Calculated properties

r²SCAN-D4/SMD//B3LYP-D4 with no outer waters gives the aqueous complexation reaction [Cr(H2O)6]³⁺ + CH2N5⁻ = [Cr(CH3N5)(OH)(H2O)4]²⁺ + H2O (ligand, in any protonation state: 5-aminotetrazolate) (remark: the same calculation in ωB97M-V/SMD missed its lab check; the method's mean absolute error on like measurements is 8.8 log units) a decadic logarithm of the complexation constant at 25 °C of 18.2.
r²SCAN-D4/SMD//B3LYP-D4 with 12 explicit outer waters predicts that the aqueous complexation reaction [Ru(H2O)6]³⁺ + NO2⁻ = [Ru(NO2)(H2O)5]²⁺ + H2O (ligand, in any protonation state: nitrite) (remark: the same calculation in ωB97M-V/SMD missed its lab check; the method's mean absolute error on like measurements is 1.9 log units) has a decadic logarithm of the complexation constant at 25 °C of 14.7.
ωB97M-V/C-PCM//B3LYP-D4 with no outer waters gives the reaction [Zn(H2O)6]²⁺ + CHO2⁻ ⇌ [Zn(CHO2)(H2O)5]⁺ + H2O in aqueous solution (ligand, in any protonation state: formate) (remark: the same calculation in ωB97M-V/SMD missed its lab check) a decadic logarithm of the complexation constant at 25 °C of 10.1.
ωB97M-V/SMD//B3LYP-D4 with no outer waters predicts that the aqueous equilibrium [Cu(CN)(H2O)3] + CN⁻ ⇌ [Cu(CN)2(H2O)2]⁻ + H2O (ligand, in any protonation state: cyanide) (remark: this method missed its lab check; the method's mean absolute error on like measurements is 8.1 log units) has a decadic logarithm of the complexation constant at 25 °C of 13.1 and a standard Gibbs energy of reaction (ΔrG°) at 25 °C of -75.0 kJ/mol.
ωB97M-V/SMD//B3LYP-D4 with 12 explicit outer waters gives the reaction of [Ni(H2O)6]²⁺ with C6H4NO2⁻ in water to give [Ni(C6H4NO2)(H2O)4]⁺ and 2 H2O (ligand, in any protonation state: picolinate) (remark: this method missed its lab check; the method's mean absolute error on like measurements is 1.8 log units) a decadic logarithm of the complexation constant at 25 °C of 9.4 and a standard Gibbs energy of reaction (ΔrG°) at 25 °C of -53.7 kJ/mol.
ωB97M-V/SMD//B3LYP-D4 with 12 explicit outer waters predicts that the aqueous complexation reaction [Ga(H2O)6]³⁺ + C6H5O⁻ = [Ga(C6H5O)(H2O)5]²⁺ + H2O (ligand, in any protonation state: phenolate) (remark: this method missed its lab check; the method's mean absolute error on like measurements is 1.8 log units) has a decadic logarithm of the complexation constant at 25 °C of 5.5 and a standard Gibbs energy of reaction (ΔrG°) at 25 °C of -31.2 kJ/mol.
r²SCAN-D4/SMD//B3LYP-D4 with no outer waters predicts that the complex formation equilibrium [Au(H2O)4]³⁺ + C2O4²⁻ ⇄ [Au(C2O4)(H2O)2]⁺ + 2 H2O in aqueous medium (ligand, in any protonation state: oxalate) (remark: the same calculation in ωB97M-V/SMD missed its lab check; the method's mean absolute error on like measurements is 8.8 log units) has a decadic logarithm of the complexation constant at 25 °C of 44.0.
ωB97M-V/SMD//B3LYP-D4 with no outer waters gives the aqueous equilibrium [CoF(H2O)5]²⁺ + F⁻ ⇌ [CoF2(H2O)4]⁺ + H2O (remark: this method missed its lab check; the method's mean absolute error on like measurements is 8.1 log units) a decadic logarithm of the complexation constant at 25 °C of 19.2 and a standard Gibbs energy of reaction (ΔrG°) at 25 °C of -109.4 kJ/mol.
DLPNO-CCSD(T)/CBS//B3LYP-D4 plus ωB97M-V/SMD solvation with no outer waters predicts that the aqueous equilibrium [PtCl(H2O)3]⁺ + Cl⁻ ⇌ [PtCl2(H2O)2] + H2O (remark: the same calculation in ωB97M-V/SMD missed its lab check; the method's mean absolute error on like measurements is 9.5 log units) has a decadic logarithm of the complexation constant at 25 °C of 16.6.
r²SCAN-D4/SMD//B3LYP-D4 with 12 explicit outer waters gives the aqueous equilibrium [Co(C2H3O2)(H2O)5]⁺ + C2H3O2⁻ ⇌ [Co(C2H3O2)2(H2O)4] + H2O (ligand, in any protonation state: acetate) (remark: the same calculation in ωB97M-V/SMD missed its lab check; the method's mean absolute error on like measurements is 1.9 log units) a decadic logarithm of the complexation constant at 25 °C of 2.3.
r²SCAN-D4/SMD//B3LYP-D4 with no outer waters gives the aqueous equilibrium [Au(H2O)2]⁺ + SO3²⁻ ⇌ [Au(SO3)(H2O)]⁻ + H2O (ligand, in any protonation state: sulfite) (remark: the same calculation in ωB97M-V/SMD missed its lab check; the method's mean absolute error on like measurements is 8.8 log units) a decadic logarithm of the complexation constant at 25 °C of 34.7.
ωB97M-V/SMD//B3LYP-D4 with 12 explicit outer waters predicts that the complex formation equilibrium [Co(H2O)6]³⁺ + C2H6O7P2²⁻ ⇄ [Co(C2H6O7P2)(H2O)4]⁺ + 2 H2O in aqueous medium (ligand, in any protonation state: 1-hydroxyethane-1,1-diphosphonate) (remark: this method missed its lab check; the method's mean absolute error on like measurements is 1.8 log units) has a decadic logarithm of the complexation constant at 25 °C of 7.3 and a standard Gibbs energy of reaction (ΔrG°) at 25 °C of -41.8 kJ/mol.
LC-ωPBE-D3(BJ)/SMD//B3LYP-D4 with no outer waters predicts that the aqueous complexation of the [Cu(H2O)4]⁺ cation by the CH3S⁻ anion to produce [Cu(CH3S)(H2O)2] + 2 H2O (ligand, in any protonation state: methanethiolate) (remark: the same calculation in ωB97M-V/SMD missed its lab check; the method's mean absolute error on like measurements is 8.8 log units) has a decadic logarithm of the complexation constant at 25 °C of 22.7.
ωB97M-V/C-PCM//B3LYP-D4 with no outer waters predicts that the aqueous-phase ligand substitution [Cd(H2O)7]²⁺ + C2O4²⁻ → [Cd(C2O4)(H2O)4] + 3 H2O (ligand, in any protonation state: oxalate) (remark: the same calculation in ωB97M-V/SMD missed its lab check) has a decadic logarithm of the complexation constant at 25 °C of 17.4.
ωB97M-V/SMD//B3LYP-D4 with no outer waters gives the reaction [Co(H2O)6]²⁺ + C3H3N2⁻ ⇌ [Co(C3H4N2)(OH)(H2O)4]⁺ + H2O in aqueous solution (ligand, in any protonation state: imidazole) (remark: this method missed its lab check; the method's mean absolute error on like measurements is 8.1 log units) a decadic logarithm of the complexation constant at 25 °C of 11.0 and a standard Gibbs energy of reaction (ΔrG°) at 25 °C of -62.7 kJ/mol.
ωB97M-V/C-PCM//B3LYP-D4 with no outer waters predicts that the reaction of [Cu(H2O)6]²⁺ with C2H4NO2⁻ in water to give [Cu(C2H4NO2)(H2O)4]⁺ and 2 H2O (ligand, in any protonation state: glycinate) (remark: the same calculation in ωB97M-V/SMD missed its lab check) has a decadic logarithm of the complexation constant at 25 °C of 23.2.